Calculated properties

| compound | method | remark | highest phonon wavenumber at q = 0 (without LO–TO splitting) [cm-1] |
|---|---|---|---|
| 2H-ScCuO₂ | r2SCAN meta-GGA | without LO-TO splitting | 746 |